DFT results

r2SCAN meta-GGA gives intermetallic Dy5InAl2 (space group I4/mcm) (remark: 4f moments left out; the magnetic order is undecided) a net magnetization of 0.13 Bohr magnetons per atom.
r2SCAN meta-GGA gives Be31NiO32 (beryllium nickel oxide) (space group Fmm2) (remark: the magnetic order is undecided) a net magnetization of 0.03 Bohr magnetons per atom.
r²SCAN+rVV10 predicts that KCs2SbBr6 (space group Fm-3m) has a net magnetization of 0.00 Bohr magnetons per atom.
r2SCAN meta-GGA gives Nb2N (space group Pnma) a net magnetization of 0.00 Bohr magnetons per atom.
HSEsol gives Sr2Zr7O16 (strontium zirconium oxide) (space group R-3) a net magnetization of 0.00 Bohr magnetons per atom.
HSE06 hybrid DFT predicts that BiMg7Ta16O48 (bismuth magnesium tantalum oxide) (space group Fmmm) has a net magnetization of 0.00 Bohr magnetons per atom.
r²SCAN+rVV10 gives ZnSnSbP (space group Cc) a net magnetization of 0.00 Bohr magnetons per atom.
HSEsol predicts that SrGe26Te27 (space group Fm-3m) has a net magnetization of 0.00 Bohr magnetons per atom.